hydroxylated monoclinic HfO2(001), with 7.6 bridging OH per nm², then modified (added HF: 5.7 per nm²), recoil ejection of HfF from the surface, kick away from the surface along its normal, on HfF as a whole, 5 Hf-O and 1 Hf-F anchoring bonds, Hf 1.93 Å below the topmost atom, 1.06 nm² cell, 0 K by r2SCAN molecular dynamics (remark: not checked against measurements) → estimated final outward KE of escaped HfF2(OH)2(OH2) following a recoil of 18.64 eV 6.36 eV, estimated final outward KE of escaped HfF(OH)2(OH2) following a recoil of 29.54 eV 11.69 eV